Calculated properties

## GeSe2 in non-crystalline form, one HCl molecule, at one cell's bottleneck, centred 2.49 Å from the nearest atom of the undisturbed glass, closest contact H to Se 2.13 Å
r²SCAN+rVV10 results
remark: not checked against measurements; a learned potential made the glass; one of the path's saddles is unconfirmed, so the barrier may be too low
permeation barrier (highest point on the lowest-barrier path through the glass, relative to the free gas): 0.51 eV
diffusion energy barrier ΔE_diff (top of the easiest pathway through the glass, with the lowest-energy site as zero): 0.97 eV
zero-point energy correction to the permeation barrier: 0.04 eV

## ZnSnO3 in non-crystalline form, one H2 molecule, at one cell's bottleneck, centred 1.66 Å from the nearest atom of the undisturbed glass, closest contact H to O 1.68 Å
r²SCAN+rVV10 results
remark: not checked against measurements; a learned potential made the glass; for the intact gas, which may also react with the glass; the gas reacts beyond the saddle; the energy may include a settling of the glass; a lower path may be missing
permeation barrier (highest point on the lowest-barrier path through the glass, relative to the free gas): 1.83 eV
zero-point energy correction to the permeation barrier: 0.17 eV

## Y2Si2O7 in non-crystalline form, one Ne atom
rev-vdW-DF2 on r²SCAN+rVV10 geometries results
remark: not checked against measurements; a learned potential made the glass
median permeation barrier over 5 cells (highest point on the lowest-barrier path through the glass, relative to the free gas): 2.12 eV
overall diffusion barrier along the optimal minimum-energy path (MEP) through the glass, referenced to the lowest-energy site (5-cell median): 2.01 eV

## As2Se3 in non-crystalline form, one N2 molecule, at one cell's bottleneck, centred 2.44 Å from the nearest atom of the undisturbed glass, closest contact N to Se 2.86 Å
rev-vdW-DF2 on r²SCAN+rVV10 geometries results
remark: not checked against measurements; a learned potential made the glass; the top is approximate, as no saddle converged
permeation barrier (highest point on the lowest-barrier path through the glass, relative to the free gas): 0.63 eV
diffusion energy barrier ΔE_diff (top of the easiest pathway through the glass, with the lowest-energy site as zero): 0.79 eV

## silicon-rich amorphous SiN:H network in which H makes up 13% of the atoms (Si52N56H16 cell), one H2 molecule
PBE0-D3(BJ) on r²SCAN+rVV10 geometries results
remark: not checked against measurements; the glass is a bond-switching model; in some cells what the saddle joins is unconfirmed, or a lower path may be missing, or the top is approximate, as no saddle converged
median permeation barrier over 5 cells (highest point on the lowest-barrier path through the glass, relative to the free gas): 1.43 eV
overall diffusion barrier along the optimal minimum-energy path (MEP) through the glass, referenced to the lowest-energy site (5-cell median): 1.48 eV

## amorphous Nb2O5, one H2O molecule, at one cell's bottleneck, centred 1.68 Å from the nearest atom of the undisturbed glass, closest contact H to O 1.69 Å
PBE0-D3(BJ) on r²SCAN+rVV10 geometries results
remark: not checked against measurements; a learned potential made the glass; bonds of the glass change; for the intact gas, which may also react with the glass; what the saddle joins is unconfirmed; the barrier is only a lower bound for its path; one of the path's saddles is unconfirmed, so the barrier may be too low; a lower path may be missing
permeation barrier (highest point on the lowest-barrier path through the glass, relative to the free gas): 0.79 eV

## a-SiOₓ (x = 1.75, Si40O70 model), one triplet O2 molecule, at one cell's bottleneck, in a ring of 7 Si and 7 O atoms, centred 1.9 Å from the nearest atom of the undisturbed glass, closest contact O to O 2.48 Å
r²SCAN+rVV10 results
remark: not checked against measurements; the glass is a bond-switching model; the search can miss sites where the gas takes an electron or reacts
permeation barrier (highest point on the lowest-barrier path through the glass, relative to the free gas): 0.83 eV
diffusion energy barrier ΔE_diff (top of the easiest pathway through the glass, with the lowest-energy site as zero): 1.13 eV
zero-point energy correction to the permeation barrier: 0.05 eV

## amorphous ZrSiO4, one H2 molecule
PBE0-D3(BJ) on r²SCAN+rVV10 geometries results
remark: not checked against measurements; a learned potential made the glass
median permeation barrier over 5 cells (highest point on the lowest-barrier path through the glass, relative to the free gas): 0.83 eV
overall diffusion barrier along the optimal minimum-energy path (MEP) through the glass, referenced to the lowest-energy site (5-cell median): 0.99 eV

## GeSe in non-crystalline form, one H2O molecule, at one cell's bottleneck, centred 1.66 Å from the nearest atom of the undisturbed glass, closest contact H to Se 2.19 Å
r²SCAN+rVV10 results
remark: not checked against measurements; a learned potential made the glass; a lower path may be missing
permeation barrier (highest point on the lowest-barrier path through the glass, relative to the free gas): 0.79 eV
diffusion energy barrier ΔE_diff (top of the easiest pathway through the glass, with the lowest-energy site as zero): 1.34 eV
zero-point energy correction to the permeation barrier: 0.06 eV

## amorphous Si30B8O72 (borosilicate glass, 4 B : 15 Si), one N2 molecule, at one cell's bottleneck, in a ring of 8 Si, 2 B and 10 O atoms, centred 1.86 Å from the nearest atom of the undisturbed glass, closest contact N to O 2.54 Å
r²SCAN on r²SCAN+rVV10 geometries results
remark: not checked against measurements; the glass is a bond-switching model
permeation barrier (highest point on the lowest-barrier path through the glass, relative to the free gas): 1.34 eV
diffusion energy barrier ΔE_diff (top of the easiest pathway through the glass, with the lowest-energy site as zero): 1.42 eV

## a-SiOₓ (x = 1.5, Si44O66 model), one N2 molecule, at one cell's bottleneck, in a ring of 8 Si and 6 O atoms, centred 2.07 Å from the nearest atom of the undisturbed glass, closest contact N to O 2.44 Å
PBE0-D3(BJ) on r²SCAN+rVV10 geometries results
remark: not checked against measurements; the glass is a bond-switching model; the top is approximate, as no saddle converged
permeation barrier (highest point on the lowest-barrier path through the glass, relative to the free gas): 1.37 eV
diffusion energy barrier ΔE_diff (top of the easiest pathway through the glass, with the lowest-energy site as zero): 1.65 eV

## amorphous In2O3, one He atom, at one cell's bottleneck, in a ring of 5 In and 5 O atoms, centred 1.41 Å from the nearest atom of the undisturbed glass, closest contact He to O 2.04 Å
PBE0-D3(BJ) on r²SCAN+rVV10 geometries results
remark: not checked against measurements; a learned potential made the glass; bonds of the glass change
permeation barrier (highest point on the lowest-barrier path through the glass, relative to the free gas): 1.63 eV
diffusion energy barrier ΔE_diff (top of the easiest pathway through the glass, with the lowest-energy site as zero): 1.19 eV